{"compound": "a-HfO₂ functionalized with OH at 6.7 groups/nm²", "system": "F atom (bonded to C, and to Hf of the surface) of intact adsorbed CHF3, areal coverage of 0.84 per square nanometer", "method": "r2SCAN ΔSCF on r2SCAN+rVV10 geometries", "remark": "its lab check passed, but had no case like this; one small patch, and a learned potential made the glass", "binding energy Eb of the fluorine 1s level with respect to the vacuum level of the surface without adsorbates (calibrated to one measured line) [eV]": 693.14}
{"compound": "clean Ru(0001)", "system": "F atom (in F3W; bonded to W, and to Ru of the surface; one of 2 alike) of the adsorbed product of the step WF4* → WF3* + F* (earlier: WF6 dissociates at its bond to F, then the fragment gives F to the face), areal coverage of 0.99 per square nanometer", "method": "PBEsol ΔSCF on r2SCAN+rVV10 geometries", "remark": "its lab check passed, but had no case like this; the product may have lower forms", "fluorine 1s electron binding energy below the Fermi level after calibration against a single experimental peak [eV]": 684.21}
{"compound": "Si-terminated bare CoSi₂(111) surface (outermost trilayer Si-Co-Si)", "system": "F atom (in F5W; bonded to W; one of 3 alike) of reacted WF6 (split into F5W (on Co and Si) and F (on Si)), areal coverage of 0.91 per square nanometer", "method": "PBEsol ΔSCF on r2SCAN+rVV10 geometries", "remark": "its lab check passed, but had no case like this; other products may be lower", "fluorine 1s electron binding energy below the Fermi level after calibration against a single experimental peak [eV]": 685.01}
{"compound": "distorted cubic TaN(100) without adsorbates", "system": "F atom (bonded to Ta of the surface; one of 2 alike) of reacted F2 (split into 2 × F (on Ta)), areal coverage of 0.65 per square nanometer", "method": "RPBE ΔSCF on r2SCAN+rVV10 geometries", "remark": "its lab check passed, but had no case like this; the thin slab distorts; the surface is metastable, as it has a lower form; the slab is probably too thin, so it may be 0.4 eV off; other products may be lower", "fluorine 1s electron binding energy below the Fermi level after calibration against a single experimental peak [eV]": 684.18}
{"compound": "Si₃N₄ (amorphous, 4.3 NH₂ + 4.3 NH per nm²)", "system": "F atom (bonded to Si; F-Si 1.60 Å; one of 3 alike) of intact adsorbed SiF4, areal coverage of 0.86 per square nanometer", "method": "r2SCAN ΔSCF on r2SCAN+rVV10 geometries", "remark": "its lab check passed, but had no case like this; one small patch, and a learned potential made the glass; the surface is metastable, as it has a lower form; at best metastable, as a reacted form is lower", "binding energy Eb of the fluorine 1s level with respect to the vacuum level of the surface without adsorbates (calibrated to one measured line) [eV]": 690.54}
{"compound": "bare RuAl(110)", "system": "F atom (bonded to Al and Ru of the surface) of reacted XeF2 (split into Xe (on Ru), F (on Al) and F (on Al and Ru)), coverage 1.00 per nm²", "method": "PBEsol ΔSCF on r2SCAN+rVV10 geometries", "remark": "its lab check passed, but had no case like this; other products may be lower", "fluorine 1s electron binding energy below the Fermi level after calibration against a single experimental peak [eV]": 684.14}
{"compound": "dried a-SiO₂ slab with a free OH coverage of 1.4 nm⁻² and strained Si exposed at the surface", "system": "F atom (bonded to Hf; one of 3 alike) of intact adsorbed HfF4, areal coverage of 0.69 per square nanometer", "method": "PBEsol ΔSCF on r2SCAN+rVV10 geometries", "remark": "its lab check passed, but had no case like this; one small patch, and a learned potential made the glass; the surface is metastable, as it has a lower form; partly dissociated, with a bond stretched by over 18%; at best metastable, as a reacted form is lower", "binding energy Eb of the fluorine 1s level with respect to the vacuum level of the surface without adsorbates (calibrated to one measured line) [eV]": 690.86}
{"compound": "bare α-Al2O3(0001)", "system": "F atom (bonded to C; F-C 1.38 Å; one of 2 alike) of intact adsorbed hexafluorobutadiene, coverage 0.73 per nm²", "method": "PBEsol ΔSCF on r2SCAN+rVV10 geometries", "remark": "its lab check passed, but had no case like this", "binding energy Eb of the fluorine 1s level with respect to the vacuum level of the surface without adsorbates (calibrated to one measured line) [eV]": 691.14}
{"compound": "Cl-covered Si(100)-p(2×1) with all dimers doubly occupied (one Cl per dimer Si)", "system": "F atom (in CF2; bonded to C; one of 2 alike) of reacted CF2 (inserted into a surface Si-Si bond), areal coverage of 0.85 per square nanometer", "method": "r2SCAN ΔSCF on r2SCAN+rVV10 geometries", "remark": "other products may be lower", "binding energy Eb of the fluorine 1s level with respect to the vacuum level of the surface without adsorbates (calibrated to one measured line) [eV]": 691.44}
{"compound": "gaseous xenon difluoride (XeF2)", "system": "F atom (bonded to Xe; one of 2 alike), single molecule in vacuum", "method": "PBEsol ΔSCF on r2SCAN+rVV10 geometries", "remark": "its lab check passed, but lacked some of these elements", "F 1s XPS binding energy on the vacuum scale with single-line experimental calibration [eV]": 691.46, "F 1s core-level shift (CLS) from the line of F bound to H in gas-phase HF [eV]": -2.85}
{"compound": "hydroxylated m-ZrO₂(1̄11) slab with 4.5 bridge-bonded OH per nm² of surface", "system": "F atom (in C2F3O2; bonded to C, and to Zr of the surface) of reacted CF3COOH (split into C2F3O2 (on Zr) and H (on O)), areal coverage of 0.75 per square nanometer", "method": "r2SCAN ΔSCF on r2SCAN+rVV10 geometries", "remark": "its lab check passed, but had no case like this; other products may be lower", "binding energy Eb of the fluorine 1s level with respect to the vacuum level of the surface without adsorbates (calibrated to one measured line) [eV]": 693.15}
{"compound": "clean NiSi(010) (Pnma setting, b the shortest axis)", "system": "F atom (in FSi; bonded to Si) of reacted SiF2 (split into FSi (on Ni and Si) and F (on Si)), areal coverage of 0.89 per square nanometer", "method": "r2SCAN ΔSCF on r2SCAN+rVV10 geometries", "remark": "its lab check passed, but had no case like this; the thin slab distorts; the surface is metastable, as it has a lower form; other products may be lower", "fluorine 1s electron binding energy below the Fermi level after calibration against a single experimental peak [eV]": 685.02}
{"compound": "clean Al(111)", "system": "F atom (in F5Mo; bonded to Mo, and to Al of the surface; one of 4 alike) of the adsorbed product of the step MoF6 → MoF5* + F*, areal coverage of 0.91 per square nanometer", "method": "PBEsol ΔSCF on r2SCAN+rVV10 geometries", "remark": "its lab check passed, but had no case like this; the product may have lower forms", "fluorine 1s electron binding energy below the Fermi level after calibration against a single experimental peak [eV]": 685.34}
{"compound": "clean Cu(111)", "system": "F atom (bonded to C) of intact adsorbed CF, areal coverage of 1.14 per square nanometer", "method": "RPBE ΔSCF on r2SCAN+rVV10 geometries", "remark": "its lab check passed, but had no case like this", "fluorine 1s electron binding energy below the Fermi level after calibration against a single experimental peak [eV]": 685.97}
{"compound": "clean Mo(110)", "system": "F atom (bonded to C, and to Mo of the surface; F-C 1.45 Å, F-surface Mo 2.34 Å; one of 2 alike) of intact adsorbed hexafluorobutadiene, areal coverage of 0.89 per square nanometer", "method": "RPBE ΔSCF on r2SCAN+rVV10 geometries", "remark": "its lab check passed, but had no case like this; at best metastable, as a reacted form is lower", "fluorine 1s electron binding energy below the Fermi level after calibration against a single experimental peak [eV]": 685.79}
{"compound": "bare, unpassivated amorphous InGaZnO₄", "system": "F atom (bonded to Si, and to In of the surface) of intact adsorbed SiF4, areal coverage of 0.86 per square nanometer", "method": "r2SCAN ΔSCF on r2SCAN+rVV10 geometries", "remark": "its lab check passed, but had no case like this; one small patch, and a learned potential made the glass", "binding energy Eb of the fluorine 1s level with respect to the vacuum level of the surface without adsorbates (calibrated to one measured line) [eV]": 691.43}
{"compound": "gaseous nitrogen trifluoride (NF3)", "system": "F atom (bonded to N; one of 3 alike), single molecule in vacuum", "method": "RPBE ΔSCF on r2SCAN+rVV10 geometries", "F 1s XPS binding energy on the vacuum scale with single-line experimental calibration [eV]": 694.59, "F 1s core-level shift (CLS) from the line of F bound to H in gas-phase HF [eV]": 0.28}
{"compound": "0.25 ML O(fcc)/Ir(111)-(2×2)", "system": "F atom (bonded to W; one of 4 alike) of intact adsorbed WF6, areal coverage of 0.98 per square nanometer", "method": "r2SCAN ΔSCF on r2SCAN+rVV10 geometries", "remark": "its lab check passed, but had no case like this; partly dissociated, with a bond stretched by over 18%; a bond of the surface opens", "fluorine 1s electron binding energy below the Fermi level after calibration against a single experimental peak [eV]": 683.39}
{"compound": "AlN(0001) with 0.75 F per top-layer Al atom", "system": "surface F atom (bonded to Al, and to Si of the adsorbate; level with the adsorbate-free surface's top heavy atom) beside reacted SiCl4 (split into Cl3Si (on F) and Cl (on Al)), areal coverage of 1.00 per square nanometer", "method": "r2SCAN ΔSCF on r2SCAN+rVV10 geometries", "remark": "its lab check passed, but had no case like this; the slab has an unscreened polarization field; the slab's own field lowers the top's lines by roughly 0.55 eV against the substrate's; other products may be lower", "binding energy Eb of the fluorine 1s level with respect to the vacuum level of the surface without adsorbates (calibrated to one measured line) [eV]": 694.94}
{"compound": "(001)Si/SiO₂ structure (model no. 3)", "system": "added F atom (bonded to 1 Si at 1.59 Å; 1.8 Å into the amorphous SiO2 from the interface) at a regular Si-Si bond with added F (charge 0; spin moment 1 μB; 0.5 Å into the Si from the interface) in a stack", "method": "r2SCAN ΔSCF on HSE06 geometries", "remark": "atoms' shifts narrowly missed their lab check; one small model of the interface; the mean of any spin-split line; the passivant doesn't stay bonded at the defect; the named bond stays whole, and another breaks", "binding energy of the fluorine 1s core level with respect to the top of the silicon valence band, calibrated on one measured line [eV]": 686.44}
{"compound": "bare W(110)", "system": "F atom (bonded to Hf, and to W of the surface; one of 3 alike) of intact adsorbed HfF4, coverage 0.88 per nm²", "method": "r2SCAN ΔSCF on r2SCAN+rVV10 geometries", "remark": "its lab check passed, but had no case like this", "fluorine 1s electron binding energy below the Fermi level after calibration against a single experimental peak [eV]": 684.83}
{"compound": "Si₀.₅Ge₀.₅(100)-2×1 with 1 ML of H (one on every dimer atom)", "system": "F atom (bonded to Si of the surface; F-surface Si 1.62 Å; one of 2 alike) of reacted ClF3 (split into Cl (on Si) and 3 × F (on Si)), areal coverage of 0.82 per square nanometer", "method": "HSE06 ΔSCF on r2SCAN+rVV10 geometries", "remark": "one random arrangement of the alloy; other products may be lower", "binding energy Eb of the fluorine 1s level with respect to the vacuum level of the surface without adsorbates (calibrated to one measured line) [eV]": 690.05}
{"compound": "bare β-Ga2O3(010)", "system": "F atom (in C5HF6O2; bonded to C; F-C 1.33 Å; one of 3 alike) of reacted hexafluoroacetylacetone (enol) (split into C5HF6O2 (on Ga and O) and H (on O)), coverage 0.73 per nm²", "method": "HSE06 ΔSCF on r2SCAN+rVV10 geometries", "remark": "its lab check passed, but had no case like this; the surface is metastable, as it has a lower form; other products may be lower", "binding energy Eb of the fluorine 1s level with respect to the vacuum level of the surface without adsorbates (calibrated to one measured line) [eV]": 694.31}